Simulation summary

We ran r2SCAN on neutral V(Nb) (site 4 of 5) in Nb14RhTa (space group P4/mmm) (32-atom cell) and found that its mean outward shift of the defect site's first shell of neighbours is -0.100 Å and its largest shift of a host atom is 0.102 Å.

When a free-standing 2D crystal of alpha-Cl2Mg (1 layer) is calculated with LDA, the cleavage energy is 0.2 J/m2.